{"compound": "reaction NbF4(g) + e⁻ → NbF3(g) + F⁻(g)", "method": "ωB97M-V//ωB97X-D3(BJ)", "remark": "not checked against measurements; a ground state's spin is unsure", "thermodynamic threshold (T = 0 K) [eV]": 2.35}
{"compound": "CuAu-ordered Ga0.5Al0.5As", "system": "Ta_i center, chemically ordered alloy", "method": "r2SCAN with HSE06 band edges", "remark": "a lower state may be missing; a charge may not be stable", "minimum stable charge q_min [e]": -1}
{"compound": "Si(100) 2×1 with both atoms of every dimer bearing one Cl", "system": "etch step H(g) → H (on its neighbour Si), with the surface's Si-Si parted (the first reaction of H• near the Si-Si back bond of (*Si)2(*SiCl)SiCl), in-plane supercell area: 1.18 nm2", "method": "RPBE//r2SCAN+rVV10", "remark": "not checked against measurements", "binding energy of the reactant on the surface before reaction (negative if bound) [eV]": 0.08, "reaction energy referenced to the separated reactants [eV]": -0.79}
{"compound": "gaseous B(CO)⁺", "system": "singlet, cation of: carbonylboron", "method": "ωB97X-D3(BJ)", "harmonic frequency ω_1 (of 4 modes, lowest first) [cm-1]": 196, "harmonic frequency ω_2 (of 4 modes, lowest first) [cm-1]": 200, "harmonic frequency ω_3 (of 4 modes, lowest first) [cm-1]": 345, "harmonic frequency ω_4 (of 4 modes, lowest first) [cm-1]": 2365}
{"compound": "the reaction NHN* → NH* + N* on Mo(111)", "method": "RPBE//rev-vdW-DF2", "remark": "not checked against measurements", "ΔrE for separately adsorbed species [eV]": -1.87}
{"compound": "isolated neutral Si–Kr atom pair", "system": "lowest state found, impact parameter b = 0, vs. Ecm", "method": "scalar-relativistic CCSD(T)", "remark": "not checked against measurements", "turning-point distance for a collision energy of 1000 eV [angstrom]": 0.509, "turning-point distance for a collision energy of 3000 eV [angstrom]": 0.3319}
{"compound": "Ru (0001), bare", "system": "RuO4 adsorbed on a full inhibitor layer of 2,2,6,6-tetramethyl-3,5-heptanedione (enol) (bound by Hthd → C11H19O2* + ½ H2; 1.9 per nm²), 1.57 nm² periodic slab model", "method": "optB88-vdW//r2SCAN+rVV10", "remark": "not checked against measurements; the adsorbed precursor is ionized, so this holds only at about one per cell", "adsorption energy of the intact molecule, negative when bound [eV]": -1.12}
{"compound": "adsorbed H2S on bare Ni(111)", "system": "coverage 1.20 × 10¹⁴ cm⁻², molecular state", "method": "r2SCAN+rVV10", "remark": "this method missed its lab check; at best metastable, as a reacted form is lower in r2SCAN+rVV10", "binding energy to the surface (negative if bound) [eV]": -0.89}